Simulation summary

Within DFT-LDA, ordered FeIr2Ga0.5Al0.5 (P4/mmm) is found to have an energy of formation of -0.28 eV/atom.
Within SevenNet-0 (machine-learned potential), NbSTe (Cm) (remark: doubtful: it includes the strain energy of another functional's geometry) is found to have an energy of formation of -0.78 eV/atom.
Within PET-OMat-S+D3(BJ) (machine-learned potential), ScIn3Se4Te2 (Cm) is found to have an energy of formation of -0.67 eV/atom.
Within TPSS, IrB2 (Pmmn) is found to have an energy of formation of -0.06 eV/atom.
Within hybrid DFT (HSE06), Ca2MgHg4Ga3 (P-4m2) (remark: doubtful: it includes the strain energy of another functional's geometry) is found to have an energy of formation of -0.33 eV/atom.
Within DFT (r2SCAN), Sn2Pb11Si (R3m) is found to have an energy of formation of 0.21 eV/atom.
ordered Cd0.3Hg0.1Zn0.6S (Pm) was studied in DFT (r2SCAN), where its energy of formation equals -0.81 eV/atom.
V4CrCN4 (I4mm) was studied in SevenNet-l3i5 (machine-learned potential), where its energy of formation equals -0.81 eV/atom.